First-principles data

- InPt$_{5}$Ge [P4/mmm]: r2SCAN G 70.0 GPa, tensile modulus 189 GPa, Poisson's ratio σ 0.35, density 16.9 g/cm^3, K 211 GPa, universal anisotropy index A^U 0.40
- Na4NdPu3S8 [R-3m]: r2SCAN Pu site magnetic moment without 4f moments 4.74 Bohr magnetons
- Bi$_{2}$AgTeO$_{8}$ [C2/m]: r2SCAN density of states at the Fermi energy including spin-orbit interaction 0.28 per eV per atom
- Cu$_{2}$CaP$_{2}$ [I4/mmm]: r2SCAN mean Bader atomic volume of calcium 12.7 Å3, mean Bader atomic volume of copper 12.8 Å3, mean Bader atomic volume of phosphorus 19.6 Å3